Calculated properties

Crystal, Symmetry, Theory, Calculated bandgap [eV]
AsNS2F6, C2/m, DFT-HSE06, 3.3